Calculations on the Ba-La-In compound BaLaIn$_{4}$ [#216] with r2SCAN yield a reflectance (450 nm) of 60 %, a reflectance (550 nm) of 57 %, a reflectance (633 nm) of 53 % and a reflectance (650 nm) of 54 %.
With r²SCAN+rVV10, we obtain for C$_{16}$H$_{12}$Cl$_{2}$O$_{2}$S [#2] a mean electron mass of 11.00 m_e.
Calculations on C$_{2}$H$_{3}$N$_{5}$O$_{2}$ [#14] with r²SCAN+rVV10 yield an electrons per atom (filled shells, C 2p) of 2.6, a band centre from the valence band top (filled shells, C 2p) of -4.03 eV, an electrons per atom (filled shells, H 1s) of 0.7, a band centre from the valence band top (filled shells, H 1s) of -4.18 eV, an electrons per atom (filled shells, O 2p) of 4.4 and a band centre from the valence band top (filled shells, O 2p) of -2.32 eV.
With r²SCAN+U, we obtain for Nd2CuGe2O8 [Cm] a nearest neighbours (Ge–O) of 1.75 Å, a nearest neighbours (Cu–O) of 1.88 Å and a nearest neighbours (Nd–O) of 2.33 Å.
Calculations on the Fe-Ir-Al compound FeIr$_{5}$Al$_{4}$ [#123] with r2SCAN yield an interband ε2 (0.5 eV) of 36, an interband ε2 (0.75 eV) of 30, an interband ε2 (1 eV) of 26, an interband ε2 (1.25 eV) of 24, an interband ε2 (1.5 eV) of 22 and an interband ε2 (2 eV) of 17.
Calculations on the Sc-Pd-Cu compound ScPdCu$_{4}$ [#216] with r2SCAN yield an absorption of a small sphere in water (400 to 700 nm) of 17 μm²/μm³ and an absorption of a small sphere in water (700 to 1350 nm) of 6.9 μm²/μm³.
Calculations on Fe1 O8 P2 Ti1 [#11] with r²SCAN+U shifted to the HSE06 gap yield a refractive index at long wavelengths of 1.89, an electronic permittivity of 3.56, a refractive index at 589 nm of 2.13, a birefringence at long wavelengths of 0.047, a birefringence at 589 nm of 0.336 and an onset of direct absorption at 1 per μm of 2.11 eV.
Calculations on C$_{12}$H$_{7}$CuN$_{6}$O$_{2}$ [#4] with r²SCAN+rVV10 yield a distance to the next valence band of 0.00 eV.
Calculations on the lanthanum palladium aluminum silicide LaPd$_{2}$Al$_{4}$Si [#129] with r2SCAN yield a permittivity at 633 nm (ε1) of 0.28 and a permittivity at 633 nm (ε2) of 13.
With r2SCAN, we obtain for Ti3Pd3GeSi2 [P-62m] a bulk modulus of 170 GPa.
With r²SCAN+U, we obtain for NH5VSe2O7 [P21/m] a gap slope with pressure of -138 meV/GPa, a calculated gap slope with log volume of 4.37 eV, a calculated least direct gap slope with log volume of 4.05 eV, a log moment slope with log volume of 0.17 and a hydrostatic bulk modulus of 31.7 GPa.
Calculations on the hafnium niobium oxide Hf$_{3}$NbO [#221] with r2SCAN yield an absorption of a small sphere in water (400 to 700 nm) of 16 μm²/μm³ and an absorption of a small sphere in water (700 to 1350 nm) of 4.2 μm²/μm³.